Calculated properties

Within r2SCAN, from the optical spectrum, ScNi2Zn [Fm-3m] is found to have an ωp,intra of 6.16 eV.

Ni2TiLi [No. 225] (wavelength: 350, thickness: 10) was studied in PBEsol, from the optical spectrum, where its ωp,intra equals 5.75 eV.

AlTa8 [No. 139] (wavelength: 633, thickness: 10) was studied in PBE, from the optical spectrum, where its ωp,intra equals 4.39 eV.

Within PBEsol, from the optical spectrum, Hg2BaLi3 [No. 191] (wavelength: 555, thickness: 10) is found to have an ωp,intra of 4.43 eV.

Within r2SCAN, from the optical spectrum, In4PdSr [No. 63] is found to have an ωp,intra of 5.01 eV.

AlRhSi [No. 62] was studied in r2SCAN, from the optical spectrum, where its ωp,intra equals 3.65 eV.

Zr2PTe2 [No. 166] was studied in r2SCAN, from the optical spectrum, where its ωp,intra equals 3.50 eV.

CaHf2N3 [P-3m1] was studied in r2SCAN+rVV10, from the optical spectrum, where its ωp,intra equals 4.60 eV.

Within r2SCAN, from the optical spectrum, GaPd2Sb [No. 31] (wavelength: 633, thickness: 10) is found to have an ωp,intra of 4.80 eV.

Within r2SCAN, from the optical spectrum, Ga2Zn4CaGe2 [No. 123] is found to have an ωp,intra of 6.03 eV.

Pd2InAl [P4/mmm] was studied in r2SCAN, from the optical spectrum, where its ωp,intra equals 7.52 eV.

Within r2SCAN, from the optical spectrum, HgAuCs3 [No. 161] (wavelength: 633, thickness: 200) is found to have an ωp,intra of 1.32 eV.

Within r2SCAN, from the optical spectrum, Al8CuPt3 [No. 166] (wavelength: 532, thickness: 10) is found to have an ωp,intra of 7.33 eV.

Within r2SCAN, from the optical spectrum, CdAu3 [No. 139] is found to have an ωp,intra of 7.55 eV.

TiGa2 [I41/amd] was studied in r2SCAN+rVV10, from the optical spectrum, where its ωp,intra equals 3.55 eV.

Within r2SCAN, from the optical spectrum, InLu3 [No. 221] is found to have an ωp,intra of 3.91 eV.